Simulation summary

formula  symmetry  theory  result
K2IF7  C2/c  DFT-r2SCAN  hole mass (at 3° from the normal to the bc plane) 6.3 m_e; hole mass (along b) 18 m_e; hole mass (at 3° from c) 42 m_e
Rb3Mn2Cl7  I4/mmm  r2SCAN+U+rVV10  hole mass (in the ab plane) 7.5 m_e; hole mass (along c) 4.6 m_e
CuScHfS4  Imma  DFT-r2SCAN  hole mass (along a) 0.44 m_e; hole mass (along c) 0.67 m_e; hole mass (along b) 1.1 m_e
K2Y(CO3)(PO4)  P21/m  DFT-r2SCAN  hole mass (at 19° from c) 43 m_e
copper(II) fluoride (CuF2)  Pbcn  DFT-r2SCAN  hole mass (along c) 11 m_e; hole mass (along a) 13 m_e; hole mass (along b) 22 m_e
Cs2Li2B2P4O15  P-1  DFT-r2SCAN  hole mass (at 10° from b) 19 m_e; hole mass (at 14° from a) 23 m_e
C14H14CuN2O6  P-1  r2SCAN+rVV10  hole mass (along a) 1.4 m_e
Mn2Os(CN)6  P-31m  DFT-r2SCAN  hole mass (in the ab plane) 2.6 m_e; hole mass (along c) 0.94 m_e
CeZr2MoO8  Cmmm  r2SCAN+U  hole mass (along a) 6.4 m_e; hole mass (along b) 8.4 m_e; hole mass (along c) 23 m_e
Na4Be3O5  C2/c  DFT-r2SCAN  hole mass (at 3° from [101]) 3.5 m_e; hole mass (at 6° from [10−1]) 9.0 m_e; hole mass (along b) 9.2 m_e
TlAgSr2Br6  R3  r2SCAN+rVV10  hole mass (in the ab plane) 2.4 m_e; hole mass (along c) 1.7 m_e
(VO)2(SeO3)2·5H2O  C2/c  r2SCAN+U+rVV10  hole mass (along b) 2.7 m_e